When a freestanding ZrO$_{2}$ membrane with (010) faces and 6 cation layers, derived from the polar oIII polymorph (Pca2_1) (polar axis c, at -1.5% biaxial strain, bare) is calculated with r²SCAN+rVV10 (remark: not checked against measurements; the k-mesh can miss a band edge), the ionisation potential averaged over the two faces is 7.36 eV, the EA (average of both surfaces) is 3.13 eV and the calculated band gap (counting any surface states) is 4.23 eV.

We ran one-shot HSE06 on r²SCAN+rVV10 orbitals and geometries on a free-standing (001) film of 6 cation layers cut from polar orthorhombic (Pca21) HfO2 (polar axis c, with 2 × (O added as a peroxide) on each face per 26 Å² cell, faces named by its polarization as cut) (remark: not checked against measurements; the film left that phase as it relaxed, and what it became depends on the search; the k-mesh can miss a band edge) and found that its surface ionization energy at the positive end of the polarization is 8.58 eV, its ionization potential of the negatively polarized surface is 8.57 eV, its electron affinity of the positive polar surface is 3.73 eV, its electron affinity of the negative polar surface is 3.73 eV and its calculated band gap (counting any surface states) is 4.84 eV.

When a freestanding Hf$_{0.5}$Zr$_{0.5}$O$_{2}$ membrane with (111) faces and 5 cation layers, derived from the polar oIII polymorph (Pca2_1) (polar axis c, Hf and Zr in alternate planes, with 4 HF taken up on each face per 45 Å² cell) is calculated with r²SCAN+rVV10 (remark: not checked against measurements; some molecules are loosely bound and turn easily; sensitive to the arrangement of H; the k-mesh can miss a band edge), the surface ionization energy at the positive end of the polarization is 5.12 eV, the ionization potential of the negatively polarized surface is 8.35 eV, the electron affinity of the positive polar surface is 1.80 eV, the electron affinity of the negative polar surface is 5.03 eV and the calculated band gap (counting any surface states) is 3.32 eV.